crystal & symmetry & system & theory & result \\
\hline
ordered Ge$_{0.75}$Sn$_{0.25}$ & P$\bar{4}$m2 & +2.4% uniaxial strain along [110] & GFN1-xTB (tight binding) & strain energy per atom 2.928 meV/atom; uniaxial stress (tension positive) 1.520 GPa \\
CdCo$_4$Fe$_2$Si & R$\bar{3}$m & - & PBEsol & mean atomic volume 12 A^3/atom \\